* Sc6MgIn in P4/mmm, (101) surface, ending in half a plane of ScMg over 2 Sc: r2SCAN E_vac − EF 3.08 eV
* NiScC2 (001) in P4/nmm, ScC-terminated, with C beneath: r2SCAN Sc surface-atom displacement along the outward normal, referenced to the slab center -0.11 Å, C surface-atom displacement along the outward normal, referenced to the slab center 0.04 Å